Calculations on a Cl-on-Se substitution (site 1 of 2) in ordered HgS0.25Se0.75 in Pmn2_1 (1 out of 12) with HSE06 yield a substitution energy of -0.1 eV. Calculations on Mn6BSiGe in P-6 with SOGGA yield a density of states within about 0.4 eV of the Fermi level of 0.917 states/eV per atom, a spin polarisation near the Fermi level of 43.93 % and a largest spin moment on one atom of 2.220 μB. Calculations on spinel GeCu2O4 in I41/amd with HSE06 (remark: not the ground state) yield a lattice constant a of 5.557 Å and a lattice constant c of 9.901 Å. Experiment gives it a = 5.593, c = 9.396 Å (hausmannite type, X-ray diffraction). With HSE06, we obtain for Pt3Pd3W2 in C222 a calculated band gap of 0.0 eV. Calculations on an O-on-F substitution (site 2 of 6) in a sheet of Bi2ZnF12 (8.33% O substitution) with LDA yield a net spin moment of the cell of 1 μB. Calculations on a nanosheet of USeO5 in P2_1/m (2-layer-thick film) with rVV10 yield a hole mass (harmonic mean over directions) of 4.704 m_e. With PBEsol, we obtain for the (10-10) surface plane of Ge2Si in P-3m1 (H-terminated 13.7 Å slab) an ionization energy of 4.5 eV. With HSE06, we obtain for Ir8RuFe2 in C2/m (remark: not the ground state) a net moment of 0.6 μB/atom.